[DFT-PBEsol] Heusler Co₂TiSn: crystallographic density D_x = 8.72 g/cm3, decomposition energy (negative if stable) = -15 meV per atom, DOS at the Fermi level = 0.29 per eV per atom [observed: density 8.49 g/cm³ (AlCu2Mn type, X-ray density)]
[DFT-r2SCAN] NiGa₃O₃ (P321, No. 150): crystallographic density D_x = 6.76 g/cm3, decomposition energy (negative if stable) = 105 meV per atom, cohesive energy E_c = 4.60 eV atom⁻¹, DOS at the Fermi level = 0.11 per eV per atom
[DFT-r2SCAN] Mg₃FeInN₄ (Pna2₁, No. 33): crystallographic density D_x = 4.28 g/cm3, decomposition energy (negative if stable) = 21 meV per atom, cohesive energy E_c = 4.04 eV atom⁻¹
[r2SCAN+U+rVV10] FeZrF₇ (C2/c, No. 15): crystallographic density D_x = 4.12 g/cm3, decomposition energy (negative if stable) = 10 meV per atom
[r2SCAN+rVV10] Ti2SnO5 (Pnma): crystallographic density D_x = 5.27 g/cm3, decomposition energy (negative if stable) = 103 meV per atom, cohesive energy E_c = 6.24 eV atom⁻¹
[r2SCAN+rVV10] ZrSi₂S₆ (P2₁/c, No. 14): crystallographic density D_x = 2.70 g/cm3, decomposition energy (negative if stable) = 15 meV per atom, cohesive energy E_c = 4.87 eV atom⁻¹
[r2SCAN+rVV10] NiBTe₃ (C2/m, No. 12): crystallographic density D_x = 6.70 g/cm3, decomposition energy (negative if stable) = 88 meV per atom, cohesive energy E_c = 3.80 eV atom⁻¹, DOS at the Fermi level = 0.31 per eV per atom
[DFT-r2SCAN] LaNdMn₄GeSi₃ (Amm2, No. 38): crystallographic density D_x = 5.95 g/cm3, decomposition energy (negative if stable) = 6 meV per atom, DOS at the Fermi level = 0.58 per eV per atom
[r2SCAN+rVV10] BiAl₂O₅ (Pnnm, No. 58): crystallographic density D_x = 6.74 g/cm3, decomposition energy (negative if stable) = 58 meV per atom, cohesive energy E_c = 5.53 eV atom⁻¹
[r2SCAN+U] Zn₂Ni₂O₃(O₂) (R3̄m, No. 166): crystallographic density D_x = 6.31 g/cm3, decomposition energy (negative if stable) = 141 meV per atom
[DFT-r2SCAN] ZnHfN (Pc, No. 7): crystallographic density D_x = 11.11 g/cm3, decomposition energy (negative if stable) = 55 meV per atom, cohesive energy E_c = 5.43 eV atom⁻¹, DOS at the Fermi level = 0.15 per eV per atom
[DFT-r2SCAN] ZrNbMoN₅ (Pnma, No. 62), NSP calculation: crystallographic density D_x = 5.45 g/cm3, cohesive energy E_c = 6.21 eV atom⁻¹
[r2SCAN+U] CuNiHfO₄ (Pc, No. 7): crystallographic density D_x = 7.99 g/cm3, decomposition energy (negative if stable) = 59 meV per atom
[DFT-r2SCAN] NiPdGe (P4/nmm, No. 129): crystallographic density D_x = 9.75 g/cm3, decomposition energy (negative if stable) = -45 meV per atom, cohesive energy E_c = 4.65 eV atom⁻¹, DOS at the Fermi level = 0.15 per eV per atom [observed: density 9.74 g/cm³ (PbFCl type, X-ray density, X-ray diffraction)]
[r2SCAN+rVV10] PdGeAs₂ (Pmc2₁, No. 26): crystallographic density D_x = 7.02 g/cm3, decomposition energy (negative if stable) = 24 meV per atom, cohesive energy E_c = 3.90 eV atom⁻¹, DOS at the Fermi level = 0.20 per eV per atom
[r2SCAN+rVV10] Tl2ZnSnTe4 (I-42m): crystallographic density D_x = 7.22 g/cm3, decomposition energy (negative if stable) = -2 meV per atom, cohesive energy E_c = 2.83 eV atom⁻¹
[r2SCAN+rVV10] Pt₂ScInTe₅ (I4/mcm, No. 140): crystallographic density D_x = 8.54 g/cm3, decomposition energy (negative if stable) = 299 meV per atom, cohesive energy E_c = 3.95 eV atom⁻¹, DOS at the Fermi level = 0.63 per eV per atom
[DFT-r2SCAN] LaAuRuO₄ (Pbcm, No. 57): crystallographic density D_x = 8.15 g/cm3, decomposition energy (negative if stable) = 225 meV per atom, cohesive energy E_c = 5.30 eV atom⁻¹, DOS at the Fermi level = 0.24 per eV per atom
[DFT-r2SCAN] SrTi₃Ag₅ (Cmcm, No. 63): crystallographic density D_x = 7.09 g/cm3, decomposition energy (negative if stable) = 52 meV per atom, cohesive energy E_c = 3.43 eV atom⁻¹, DOS at the Fermi level = 0.32 per eV per atom
[DFT-r2SCAN] NaCaP (P-62m): crystallographic density D_x = 2.30 g/cm3, cohesive energy E_c = 3.15 eV atom⁻¹
[r2SCAN+rVV10] NbNi₂As₃ (P6₃/mmc, No. 194): crystallographic density D_x = 7.88 g/cm3, decomposition energy (negative if stable) = 109 meV per atom, cohesive energy E_c = 4.67 eV atom⁻¹, DOS at the Fermi level = 0.29 per eV per atom
[DFT-r2SCAN] MnCoAl (P-3m1): crystallographic density D_x = 6.28 g/cm3, cohesive energy E_c = 4.20 eV atom⁻¹, DOS at the Fermi level = 0.362 per eV per atom
[DFT-r2SCAN] Sc₃O₅ (Pc, No. 7): crystallographic density D_x = 3.84 g/cm3, decomposition energy (negative if stable) = 76 meV per atom, cohesive energy E_c = 6.83 eV atom⁻¹
[DFT-r2SCAN] FeTa₃N₆ (Cm, No. 8): crystallographic density D_x = 8.14 g/cm3, decomposition energy (negative if stable) = 103 meV per atom, cohesive energy E_c = 6.67 eV atom⁻¹
[DFT-r2SCAN] TiMn₂ (Cmcm, No. 63): crystallographic density D_x = 6.19 g/cm3, decomposition energy (negative if stable) = 30 meV per atom, cohesive energy E_c = 3.82 eV atom⁻¹, DOS at the Fermi level = 0.63 per eV per atom
[r2SCAN+rVV10] PdGaS₃ (Pbam, No. 55): crystallographic density D_x = 4.34 g/cm3, decomposition energy (negative if stable) = 79 meV per atom, cohesive energy E_c = 3.87 eV atom⁻¹
[r2SCAN+rVV10] BiScIrO₆ (Pna2₁, No. 33): crystallographic density D_x = 8.05 g/cm3, decomposition energy (negative if stable) = 31 meV per atom, cohesive energy E_c = 5.29 eV atom⁻¹
[DFT-r2SCAN] L21 Pd₂TiIn: crystallographic density D_x = 9.51 g/cm3, cohesive energy E_c = 4.44 eV atom⁻¹, DOS at the Fermi level = 0.843 per eV per atom
[DFT-r2SCAN] Sr₂Ge (Fm3̄m, No. 225): crystallographic density D_x = 3.68 g/cm3, decomposition energy (negative if stable) = 7 meV per atom, cohesive energy E_c = 3.13 eV atom⁻¹
[DFT-r2SCAN] Li₂Mg₂Rh₂B (I4/mmm, No. 139): crystallographic density D_x = 3.94 g/cm3, decomposition energy (negative if stable) = 80 meV per atom, cohesive energy E_c = 3.72 eV atom⁻¹, DOS at the Fermi level = 0.23 per eV per atom
[r2SCAN+U] Ru2VO6 (Pc): crystallographic density D_x = 6.31 g/cm3, decomposition energy (negative if stable) = 8 meV per atom
[DFT-r2SCAN] NaMnGe (P4/nmm): crystallographic density D_x = 3.82 g/cm3, decomposition energy (negative if stable) = -17 meV per atom, cohesive energy E_c = 2.91 eV atom⁻¹, DOS at the Fermi level = 0.41 per eV per atom